First-principles data

Task: estimate the r²SCAN result for NbIr2B2 (niobium iridium boride) (#12).
Answer: mean atomic volume 12.3 A^3/atom

Task: estimate the r2SCAN+rVV10 result for Ca2PbS3 (calcium lead sulfide) (#63).
Answer: conduction-band effective mass 0.28 m₀

Q: What does r²SCAN give for the (20-21) surface plane of ScAl3Se6 (scandium aluminum selenide) (#163)?
A: The surface formation energy is 0.40 J/m2.

Task: estimate the phonons at Γ and the response to a field (r2SCAN+rVV10) result for tin(II) sulfide (#198) (temperature: 300, bands: hse06, carriers: holes, doping: 19).
Answer: low-frequency dielectric constant used as input to AMSET 17.2 and effective POP energy 30 meV

Task: estimate the r²SCAN result for the (01-12) surface plane of ScInO3 (scandium indium oxide) (#148).
Answer: valence band maximum below the vacuum level 5.93 eV

Task: estimate the optB86b-vdW result for Pb2Bi intermetallic (#164).
Answer: magnetization M 0.00 μB per atom

Q: What does r2SCAN+U give for Cu2Ti3O8 (copper titanium oxide) (#12)?
A: The mean atomic volume is 10.9 A^3/atom.

Task: estimate the r2SCAN+rVV10 result for LiIn3GaP3TeS (P2).
Answer: calculated density 4.50 g/cm³, E_hull (compound itself excluded from the hull) 34 meV atom⁻¹ and cohesive energy (E_coh) 3.47 eV atom⁻¹

Task: estimate the PBE0 result for NaScTi2O6 (sodium scandium titanium oxide) (#146).
Answer: ε∞ 4.33, frequency of the lowest Γ-point optical mode 168 cm^-1 and highest optical phonon frequency for q → 0 including the nonanalytic term 829 cm^-1

Q: What does HSE06 give for Ruddlesden-Popper Sr3Mn2O7?
A: The calculated smallest direct gap is 2.22 eV and the calculated fundamental gap including spin–orbit effects is 2.20 eV.

Q: What does r2SCAN+U give for Na4NpO5 (sodium neptunium oxide) (#87)?
A: The calculated density is 5.28 g/cm³ and the E_hull (compound itself excluded from the hull) is -56 meV atom⁻¹.

Task: estimate the RPBE against the same mixture relaxed again result for BeGa2GeN4 (#111) (compare: mixture).
Answer: RPBE formation energy with respect to the mixture of competing phases 32 meV atom⁻¹

Task: estimate the r2SCAN, Reuss's bound at 300 K result for RhBO3 (#182).
Answer: bulk modulus in the Reuss approximation at T = 300 K from the r2SCAN meta-GGA 212.4 GPa

Task: estimate the HSE06 result for PtSiS (#61).
Answer: largest principal value of the lattice thermal conductivity tensor at 300 K (HSE06, phonon BTE) 44.19 W/(m K)

Q: What does r²SCAN give for Ag2MgF8 (silver magnesium fluoride) (#124)?
A: The modulus of rigidity (G) is 27 GPa and the tensile modulus is 67 GPa.

Task: estimate the r²SCAN result for ScZr2Pd intermetallic (#63).
Answer: Fermi velocity 2.82 10⁵ m/s